DFT results

Within DFT (PBE), PdPtGeSi [Pmn21] (superlattice with 2/2 periodicity) is found to have a Pd–neighbour distance averaged over the 10 closest atoms of 2.725 angstrom.